ωB97M-V//ωB97X-D3(BJ) predicts that the vapor-phase conversion of Nb(C2H5)F4 and Zn(C2H5)2 into Nb(C2H5)2F3 and Zn(C2H5)F by exchange of ligands (remark: not checked against measurements; the saddle lies below the separated products) has an activation enthalpy at 298 K relative to the separated reactants on the singlet surface of -11.8 kJ mol⁻¹.
ωB97M-V//ωB97X-D3(BJ) gives ZrCl4 + (CH3)3CNH2 → Zr((CH3)3CNH)Cl3 + HCl (protonolysis, gas phase) (remark: this method missed its lab check on activation energies; the saddle lies below the separated products) an activation enthalpy at 298 K relative to the separated reactants on the singlet surface of 50.3 kJ mol⁻¹.
PW6B95-D3(BJ)//ωB97X-D3(BJ) predicts that the gas-phase ligand exchange RuOF4 + AlH(CH3)2 → RuH(O)F3 + Al(CH3)2F (remark: not checked against measurements; a far lower saddle may exist) has an activation enthalpy at 298 K relative to the separated reactants on the singlet surface of -42.3 kJ mol⁻¹.
ωB97M-V//ωB97X-D3(BJ) gives the oxygen-transfer redox reaction IrCl3(g) + N2O(g) → IrOCl3(g) + N2(g) (remark: this method missed its lab check on activation energies; strong spin-orbit coupling is left out; a far lower saddle may exist) an activation enthalpy at 298 K relative to the separated reactants on the singlet surface of 76.6 kJ mol⁻¹.